| formula | space group | case | functional | remark | +1/0 charge-state transition energy at the dislocation core, referenced to the bulk valence band edge [eV] | Fermi level above the bulk VBM at which the defect in the bulk changes between charge states +2 and +1 [eV] | Fermi level above the bulk VBM at which the defect in the bulk changes between charge states +1 and 0 [eV] |
|---|---|---|---|---|---|---|---|
| elemental silicon | Fd-3m, No. 227 | Mn interstitial at the Lomer dislocation, Burgers vector 1/2⟨110⟩, line along ⟨110⟩, glide plane (001), core structure: 5/7 ring, one defect per 15.4 Å of line | r²SCAN | not checked against measurements; the crystal between the cell's cores is strongly sheared | 0.28 | 0.04 | 0.47 |